Computed values

bare monoclinic HfO2(-111), O atom (bonded to C and Si) of intact adsorbed Si(OEt)4, coverage 0.76 per nm²
functional: HSE06 ΔSCF on r2SCAN+rVV10 geometries
remark: not checked against measurements
ΔBE(O 1s) vs. O bonded to C and Si in TEOS(g): -0.21 eV

amorphous Al2O3 bearing 7.2 OH groups per square nanometer, O atom (bonded to S) of intact adsorbed MeSO3H, 0.90 nm⁻² coverage
functional: HSE06 ΔSCF on r2SCAN+rVV10 geometries
remark: not checked against measurements; one small patch, and a learned potential made the glass; the surface is metastable, as it has a lower form; at best metastable, as a reacted form is lower
core-level O 1s binding-energy shift (relative to O bonded to S in gaseous MeSO3H, 1.43 Å from its heavy neighbour): -0.75 eV